formula, system, theory, remark, result
"GaAs(110) surface carrying 4.4 adsorbed oxygen atoms per nm², with no adsorbates beforehand", cell area 1.35 nm², r2SCAN+rVV10, "a rebuilt layer, which a real surface needn't reach", mean Bader charge before the modification (surface As bonded to 3 O of the added atoms) -0.63 e; mean Bader charge after the modification (surface As bonded to 3 O of the added atoms) 1.78 e
"mixed H/Cl-terminated Ge(100)-(2×1), made from the one-H-per-dimer-atom surface by replacing 0.8 H per nm² with Cl", cell area 1.28 nm², r2SCAN+rVV10, -, mean Bader charge before the modification (surface Ge bonded to 1 Cl of the added atoms) 0.31 e; mean Bader charge after the modification (surface Ge bonded to 1 Cl of the added atoms) 0.46 e; mean length of the intact back bonds to Ge before the modification (surface Ge bonded to 1 Cl of the added atoms) 2.463 Å; mean length of the intact back bonds to Ge after the modification (surface Ge bonded to 1 Cl of the added atoms) 2.468 Å
"β-Si3N4(0001) (6.0 OH/nm², 6.0 NH/nm²) after Br substitution of 4.0 OH/nm²", cell area 1.50 nm², r2SCAN+rVV10, the starting surface has a lower form, mean Bader charge before the modification (surface Si bonded to 1 Br of the added atoms) 3.25 e; mean Bader charge after the modification (surface Si bonded to 1 Br of the added atoms) 3.13 e; mean length of the intact back bonds to N before the modification (surface Si bonded to 1 Br of the added atoms) 1.724 Å; mean length of the intact back bonds to N after the modification (surface Si bonded to 1 Br of the added atoms) 1.711 Å